Computed values

Formula & Space group & Method & Remark & Electron band mass [m0] \\
\hline
SrCaMgP₂ & Cmc2₁, #36 & HISS & - & 0.36 \\
MgBi₂O₆ & P-31m, #162 & r2SCAN & - & 0.20 \\
CuIrS₂ & P2₁/m, #11 & LDA+U & - & 0.33 \\
LaZnPO & R-3m, #166 & LDA & - & 0.23 \\
BeZnSi2Sb4 & I-4 & optB88-vdW & - & 0.21 \\
Mg2Cd3HgSe6 & P3m1 & PBEsol & - & 0.06 \\
Ag₂RbPS₄ & I-42m, #121 & r2SCAN & - & 0.26 \\
BaPbTe2 & R-3m & rMS-RPBEl & - & 0.23 \\
LiGeNO & Pmmn, #59 & SCAN+rVV10 & doubtful: the cell isn't fully relaxed & 0.33 \\
TiP₂O₆F₂ & P-3, #147 & MS1 & doubtful & 2.00 \\
AgInGeO₄ & I-4, #82 & r2SCAN & - & 0.30 \\
AgIn₃P₂Te₂ & P-4m2, #115 & HISS+SOC & - & 0.09 \\
Cu₂GeO₂ & C2/c, #15 & WC & - & 0.50 \\
B₅N₄Sb & I-4, #82 & PBEsol & doubtful & 0.34 \\
CuCNTe & P6₃mc, #186 & vdW-DF2 & - & 0.92 \\
ordered Cs₀.₅K₁.₅Pb₂O₃ & R3, #146 & LDA & - & 0.44 \\